Simulation summary

With HISS, we obtain for F on O's site in amorphous In-Ga-Zn oxide (In:Ga:Zn = 3:1:2) (at an O site originally bonded to Zn at 1.96 Å, Zn at 2.05 Å, In at 2.11 Å, In at 2.31 Å) (remark: a learned potential made the glass; not checked against measurements; one site in one model) a Fermi level, counted upwards from the conduction band minimum, at which the ion takes two electrons and parts into a neutral O vacancy and a distant ion (charge +1) of 0.67 eV.
Calculations on amorphous indium gallium oxide (2:1 In:Ga) with one O replaced by F (O site originally coordinated by four In atoms at 2.12, 2.15, 2.24 and 2.26 Å) with HISS (remark: a learned potential made the glass; not checked against measurements; one site in one model; it settled at another place or with other bonds; includes a lasting rearrangement of the glass) yield a Fermi level, counted upwards from the conduction band minimum, at which the ion takes two electrons and parts into a neutral O vacancy and a distant ion (charge +1) of 0.94 eV.
With HSE06 (relaxed in HSE06), we obtain for amorphous indium zinc oxide (1:2 In:Zn) with one O replaced by F (at an O site with original Zn–O bond lengths of 1.86, 1.90 and 1.90 Å) (remark: a learned potential made the glass; not checked against measurements; one site in one model) a Fermi level, counted upwards from the conduction band minimum, at which the ion takes two electrons and parts into a neutral O vacancy and a distant ion (charge +1) of 0.42 eV.
Calculations on amorphous InGaZnO4 with one O atom replaced by F (threefold O site in the pristine host, with Ga at 1.81 Å, Zn at 2.00 Å and In at 2.10 Å) with DD-PBE0 (remark: a learned potential made the glass; not checked against measurements; one site in one model) yield a Fermi level, counted upwards from the conduction band minimum, at which the ion takes two electrons and parts into a neutral O vacancy and a distant ion (charge +1) of -0.05 eV.
Calculations on Cl on O's site in amorphous In-Zn oxide (In:Zn = 1:5) (at an O site originally bonded to Zn at 1.96 Å, Zn at 1.98 Å, Zn at 2.00 Å, In at 2.23 Å) with DFT-r2SCAN (remark: a learned potential made the glass; not checked against measurements; one site in one model) yield a Fermi level, counted upwards from the conduction band minimum, at which the ion takes two electrons and parts into a neutral O vacancy and a distant ion (charge +1) of 1.02 eV.
With DFT-r2SCAN, we obtain for fluorine substituting for oxygen in amorphous indium gallium zinc oxide (In:Ga:Zn = 2:1:1) (O site originally coordinated by Zn (1.97 Å) and three In (2.16, 2.18 and 2.26 Å)) (remark: a learned potential made the glass; not checked against measurements; one site in one model) a Fermi level, counted upwards from the conduction band minimum, at which the ion takes two electrons and parts into a neutral O vacancy and a distant ion (charge +1) of 0.97 eV.
With HSE06 (relaxed in HSE06), we obtain for Cl on O's site in amorphous In-Ga-Zn oxide (In:Ga:Zn = 1:3:2) (at an O site originally bonded to Ga at 1.82 Å, Zn at 1.99 Å, Zn at 2.00 Å, Zn at 2.02 Å) (remark: a learned potential made the glass; not checked against measurements; one site in one model) a Fermi level, counted upwards from the conduction band minimum, at which the ion takes two electrons and parts into a neutral O vacancy and a distant ion (charge +1) of -0.10 eV.
Calculations on fluorine substituting for oxygen in amorphous indium gallium zinc oxide (In:Ga:Zn = 5:1:6) (at an O site with original In–O bond lengths of 2.14, 2.20 and 2.21 Å) with HSE06 (relaxed in HSE06) (remark: a learned potential made the glass; not checked against measurements; one site in one model) yield a Fermi level, counted upwards from the conduction band minimum, at which the ion takes two electrons and parts into a neutral O vacancy and a distant ion (charge +1) of 0.54 eV.
Calculations on Cl on O's site in amorphous In2O3 (at an O site originally bonded to In at 2.12 Å, In at 2.15 Å, In at 2.17 Å, In at 2.47 Å) with DD-PBE0 (remark: a learned potential made the glass; not checked against measurements; one site in one model) yield a Fermi level, counted upwards from the conduction band minimum, at which the ion takes two electrons and parts into a neutral O vacancy and a distant ion (charge +1) of 0.22 eV.
Calculations on amorphous gallium zinc oxide (1:1 Ga:Zn) with one O replaced by F (O site originally coordinated by Ga (1.91 Å) and three Zn (1.98, 2.00 and 2.02 Å)) with DFT-HSE06 (remark: a learned potential made the glass; not checked against measurements; one site in one model) yield a Fermi level, counted upwards from the conduction band minimum, at which the ion takes two electrons and parts into a neutral O vacancy and a distant ion (charge +1) of 0.76 eV.
Calculations on amorphous indium zinc oxide (1:1 In:Zn) with one O replaced by Cl (where the host O had one 1.95 Å bond to Zn and two bonds to In of 2.05 and 2.11 Å) with DFT-r2SCAN (remark: a learned potential made the glass; not checked against measurements; one site in one model; includes a lasting rearrangement of the glass) yield a Fermi level, counted upwards from the conduction band minimum, at which the ion takes two electrons and parts into a neutral O vacancy and a distant ion (charge +1) of 0.97 eV.
Calculations on amorphous indium gallium oxide (1:1 In:Ga) with one O replaced by Cl (avg. over sites) with HSE06 (relaxed in HSE06) (remark: a learned potential made the glass; not checked against measurements; the sites that gave a value needn't be typical) yield a Fermi level, counted upwards from the conduction band minimum, at which the ion takes two electrons and parts into a neutral O vacancy and a distant ion (charge +1) of 0.63 eV.